DFT results

1. Ta3Mn (P4/mmm), substitutional zirconium impurity at the tantalum site (13-fold site), 1 of 24 replaced: PET-OMat-S (machine-learned potential) substitution energy 0.41 eV
2. ordered Sr0.5Ca0.5CuAs (P-3m1), substitutional silicon impurity at the arsenic site, 1 of 8 replaced: DFT (PBEsol) substitution energy 1.14 eV
3. La2IrPt3Ga4 (C222), substitutional lead impurity at the gallium site (site 2 of 3), 1 of 12 replaced: DFT-LDA (remark: doubtful: it includes the strain energy of another functional's geometry) substitution energy 1.24 eV
4. CsHSe (R3m), substitutional tellurium impurity at the selenium site, 1 of 16 replaced: r²SCAN+D3(BJ) substitution energy 0.58 eV
5. ordered Si0.5Ge0.5 (Imm2), substitutional tin impurity at the germanium site (next to 4 Si), 1 of 16 replaced: PET-MAD-S 1.6 (machine-learned potential) substitution energy 0.53 eV
6. Ag7In (Fm-3m), substitutional cadmium impurity at the indium site, 1 of 4 replaced: HSE06 hybrid DFT (remark: doubtful) substitution energy 0.08 eV
7. ScAl2 (P63/mmc), Y substituting for Sc, 1 in 12: DFT (PBEsol) substitution energy -0.06 eV
8. TaPd2 (Immm), substitutional arsenic impurity at the palladium site, 1 of 18 replaced: DFT (PBEsol) substitution energy 0.59 eV
9. La2Zn6Ge3 (P-62m), substitutional indium impurity at the zinc site (7-fold site), 1 of 18 replaced: r2SCAN meta-GGA substitution energy 0.58 eV
10. La3BiO (R-3m), substitutional germanium impurity at the bismuth site, 1 of 7 replaced: PET-MAD-S 1.6 (machine-learned potential) substitution energy 0.38 eV
11. ordered Ga0.5Al1.5NSb (Cmm2), substitutional sulfur impurity at the antimony site, 1 of 8 replaced: r2SCAN meta-GGA substitution energy -1.44 eV
12. BaMgAu2Ga (I-4m2), substitutional cadmium impurity at the gold site, 1 of 10 replaced: rMS-RPBEl (remark: doubtful: it includes the strain energy of another functional's geometry) substitution energy 0.99 eV
13. Ca3WO6 (R-3), substitutional vanadium impurity at the tungsten site (site 1 of 2), 1 of 4 replaced: r2SCAN meta-GGA (remark: doubtful) substitution energy 2.73 eV
14. B2 IrAl, substitutional titanium impurity at the aluminum site, 1 of 16 replaced: MACE-MPA-0 (machine-learned potential) substitution energy 0.20 eV
15. NbPtB (Cmcm), substitutional gallium impurity at the boron site, 1 of 10 replaced: r²SCAN+D3(BJ) substitution energy 2.37 eV
16. NbW3S2Se6 (Imm2), Al substituting for W (next to 6 Se), 1 in 6: PET-OMAD-S (machine-learned potential) (remark: doubtful: it includes the strain energy of another functional's geometry) substitution energy 2.14 eV